DFT results

compound; space group; method; result
Mn6O5F7; P1, #1; r2SCAN+U; "3d-projected electron count per Mn site in the occupied bands 4.9; centroid of the occupied Mn 3d PDOS (E_VBM = 0) -3.69 eV; 2p-projected electron count per O site in the occupied bands 5.1; centroid of the occupied O 2p PDOS (E_VBM = 0) -3.29 eV; 2p-projected electron count per F site in the occupied bands 5.7; centroid of the occupied F 2p PDOS (E_VBM = 0) -5.42 eV"
CuNi2SeS2; Cmc21; r2SCAN meta-GGA; "3d-projected electron count per Cu site in the occupied bands 9.6; centre of gravity of the occupied Cu 3d states with respect to the Fermi energy -2.50 eV; 3d-projected electron count per Ni site in the occupied bands 8.6; centre of gravity of the occupied Ni 3d states with respect to the Fermi energy -2.44 eV; 4p-projected electron count per Se site in the occupied bands 4.7; centre of gravity of the occupied Se 4p states with respect to the Fermi energy -3.38 eV"